According to r²SCAN, Si-site B at the 30° C-core Shockley partial in cubic SiC in F4̄3m, no. 216 (Burgers vector 1/6⟨112⟩, line along ⟨110⟩, glide plane (111), core structure: glide set, with its core atoms paired along the line, one defect per 12.3 Å of line) has a shortest interatomic distance to B at the core in charge state -1 of 1.67 angstrom, a Löwdin Q(B), core site, charge state -1 of 0.09 e, a distance from the dislocation core center to the most stable site, q = -1 of 2.3 angstrom and an excess Voronoi volume, in the undecorated dislocation core, of the lowest-energy site for defect charge -1 of 0.4 %.